Calculated properties

We ran DFT (PBEsol) on orthorhombic AlTiW [Cmcm] (on the lattice of VWAl) and found that its electron-phonon interaction constant lambda is 0.750 and its electronic mean free path ℓ at room temperature is 3.262 nm. We ran r2SCAN meta-GGA on orthorhombic Pd₂PtZn [Pmmm] (on the lattice of PtPd2Al) and found that its electron-phonon interaction constant lambda is 0.485 and its electronic mean free path ℓ at room temperature is 6.683 nm. We ran r2SCAN meta-GGA on YNi2B2 [C2/c] and found that its electron-phonon interaction constant lambda is 0.493 and its electronic mean free path ℓ at room temperature is 4.159 nm. When orthorhombic BaNi₂P₄ is calculated with r2SCAN meta-GGA, the electron-phonon interaction constant lambda is 0.272 and the electronic mean free path ℓ at room temperature is 11.65 nm.